DFT results

r²SCAN predicts that Al4YB (P6/mmm) has a density of 3.52 g/cm³, an energy above competing phases of 192 meV/atom, a cohesive energy of 4.29 eV/atom and a states at Fermi level of 0.35 per eV per atom. rVV10 predicts that Al2PbTe3 (P-3m1) has a density of 5.21 g/cm³ and a states at Fermi level of 0.13 per eV per atom. r2SCAN+rVV10 gives Ag3NaBr4 (Pm-3m) a density of 5.78 g/cm³, an energy above competing phases of 5 meV/atom and a cohesive energy of 2.84 eV/atom. r2SCAN+rVV10 gives Ca2GeI6 (R-3) a density of 4.36 g/cm³, an energy above competing phases of 4 meV/atom and a cohesive energy of 3.24 eV/atom. Experiment gives Bi4Ti3O12 (phase not stated) a density of 7.85 g/cm³ (298 K, orthorhombic crystals). r²SCAN predicts that Bi4Ti3O12 (R3) has a density of 7.93 g/cm³, an energy above competing phases of 53 meV/atom and a cohesive energy of 5.25 eV/atom. r2SCAN+rVV10 gives In2RbAsF6 (F-43m) a density of 4.46 g/cm³, an energy above competing phases of 478 meV/atom and a cohesive energy of 3.55 eV/atom. r²SCAN gives Al2Zn7Cu9Li (R3m) a density of 7.60 g/cm³ and an energy above competing phases of 25 meV/atom. PBE predicts that Mo3ScC4 (P-3m1) has a density of 7.38 g/cm³, an energy above competing phases of 95 meV/atom, a cohesive energy of 6.96 eV/atom and a states at Fermi level of 0.41 per eV per atom.